First-principles data

With PET-OMat-S (machine-learned potential), we obtain for the P_Se defect (site 3 of 5) in Ti3Se5 (No. 2) (1-in-20 replacement) a substitution energy of 0.82 eV.
With evGW@r2SCAN, we obtain for the neutral V_O defect (site 3 of 4) in SnMg4SiO8 (No. 156) (42-atom simulation cell) a calculated widest gap near the Fermi level of 5.194 eV and a calculated gap between filled and empty levels of 5.194 eV.
Calculations on the (110) GaZr3N surface (No. 63) (slab thickness = 6.4 Å) with DFT-PBEsol yield a density of states within about 0.2 eV of the Fermi level of 1.020 states/eV per atom.
With HSEsol, we obtain for CuZr2Te4 (No. 141) a density of states within about 0.4 eV of the Fermi level of 0.398 states/eV per atom.
With B3LYP, we obtain for the neutral Hg_Zn defect (site 2 of 6) in ordered Hg0.25Zn0.75S (No. 160) (48-atom simulation cell) a calculated widest gap near the Fermi level of 1.661 eV and a calculated gap between filled and empty levels of 1.661 eV.
With MS-B86bl, we obtain for the neutral V_In defect (site 2 of 2) in In4Ag15Sb (No. 123) (40-atom simulation cell) a density of states within about 0.4 eV of the Fermi level of 0.294 states/eV per atom.
With HSEsol, we obtain for a neutral In-on-Au antisite in Au3In (Pm-3m) (32-atom cell) (remark: doubtful) a density of states within about 0.4 eV of the Fermi level of 0.290 states/eV per atom.
Calculations on the Sb_Te defect (site 3 of 3) in MoZrSeTe3 (No. 156) (1-in-12 replacement) with DFT-HSE06 (remark: doubtful: it includes the strain energy of another functional's geometry) yield a substitution energy of 1.44 eV.
With DFT-HSE06, we obtain for the (110) surface of FeCo2Pt (P4mm) (7.4 Å film) a density of states within about 0.2 eV of the Fermi level of 0.237 states/eV per atom, a spin polarisation near the Fermi level of -25.41 % and a largest spin moment on one atom of 3.366 μB.
Calculations on the (110) ZnCu2Au surface (No. 25) (slab thickness = 10.8 Å) with vdW-DF-C09 yield a calculated band gap of 0.00 eV.
With r2SCAN+D3(BJ), we obtain for ZnCd2Te3 (No. 1) a calculated widest gap near the Fermi level of 1.242 eV and a calculated gap between filled and empty levels of 1.242 eV.
With vdW-DF2, we obtain for the neutral V_Zn defect in ordered Mg0.75Zn0.25O (No. 44) (32-atom simulation cell, with respect to the elemental phases) (remark: doubtful: it includes the strain energy of another functional's geometry) a defect formation energy of 4.77 eV.
With DFT-HSE06, we obtain for the (010) Ge3O4 surface (No. 55) (slab thickness = 16.7 Å) an ionization potential of 6.17 eV.
Calculations on Pt substituting for Ti (site 2 of 3) in TiTaO4 (Cmm2) (1 in 6) with DFT-PBEsol yield a density of states within about 0.4 eV of the Fermi level of 0.363 states/eV per atom, a spin polarisation near the Fermi level of 25.54 %, a net spin moment of the cell of 2.49 μB and a largest spin moment on one atom of 0.496 μB.
With DFT-PBEsol, we obtain for ScBa2O4 (No. 139) a bulk modulus of 101 GPa.
With DFT-HSE06, we obtain for Zn4CdS4Se (No. 119) a volume of 21.6 Å³ per atom.
Calculations on GaZn2Y9 (No. 65) with PET-MAD-S 1.6 (machine-learned potential) yield a bulk modulus of 47 GPa.
With r2SCAN-L, we obtain for RuWV4 (No. 65) (remark: doubtful: it includes the strain energy of another functional's geometry) an energy of formation of -0.23 eV per atom.
With DFT-r2SCAN, we obtain for Hg substituting for Ga in Mg3Ru3Ga2B (P31m) (1 in 6) a substitution energy of 1.21 eV.
With DFT-PBEsol, we obtain for Pt2RhCoFe8 (No. 12) a density of states within about 0.4 eV of the Fermi level of 0.903 states/eV per atom, a spin polarisation near the Fermi level of -44.67 %, a largest spin moment on one atom of 2.755 μB and an energy of mixing from Fe4RhPt and Fe4CoPt in the Cmmm structure of -0.044 meV/atom.
Calculations on vanadium incorporated on the Ga sublattice in beta-gallium(II) selenide (1-in-16 replacement) with r2SCAN+D3(BJ) yield a net spin moment of the cell of 2 μB and a largest spin moment on one atom of 1.921 μB.
Calculations on the (001) In2NiCa surface (No. 63) (slab thickness = 3.8 Å) with DFT-HSE06 yield a density of states within about 0.2 eV of the Fermi level of 0.790 states/eV per atom.
Calculations on the Cu_Pd defect in PdIr9W2 (No. 123) (1-in-4 replacement) with BEEF-vdW yield a density of states within about 0.4 eV of the Fermi level of 0.702 states/eV per atom.
With DFT-r2SCAN, we obtain for the neutral V_Hf defect (next to 3 C and 3 N) in Hf6C3N2O (No. 2) (36-atom simulation cell, with respect to the elemental phases) a defect formation energy of 4.25 eV.
With r2SCAN+SOC, we obtain for the (100) Ga4Ti2Ca surface (No. 139) (slab thickness = 6.8 Å) a density of states within about 0.2 eV of the Fermi level of 0.727 states/eV per atom.
With SOGGA, we obtain for the (110) Al3CuNiCo surface (No. 99) (slab thickness = 4.1 Å) a work function of 4.76 eV.
With DFT-r2SCAN, we obtain for the Nb_Ti defect in Mo2VTi2 (No. 166) (1-in-14 replacement) a lattice constant a of 4.423 Å, a lattice constant c of 13.66 Å, a mean distance from the doped site to its 14 nearest neighbours of 2.910 Å and a change in volume per atom of 0.209 %.
Calculations on Bi2PtSc6 (No. 157) with optB88-vdW yield a density of states within about 0.4 eV of the Fermi level of 1.244 states/eV per atom.
With rev-vdW-DF2, we obtain for Zn4Sc2YMg (No. 166) a density of states within about 0.4 eV of the Fermi level of 0.672 states/eV per atom.
Calculations on the (110) Ag2Au3 surface (No. 83) (slab thickness = 4.5 Å) with DFT-HSE06 (remark: doubtful: it includes the strain energy of another functional's geometry) yield a surface energy of 1.00 J/m².
With DFT-PBEsol, we obtain for the (100) Al4FeSc2Ge2 surface (No. 139) (slab thickness = 8.0 Å) a calculated band gap of 0.00 eV.
With vdW-DF-C09, we obtain for the (100) surface of BaZn2InSn (P4/nmm) (9.3 Å film) (remark: doubtful) a density of states within about 0.2 eV of the Fermi level of 0.391 states/eV per atom.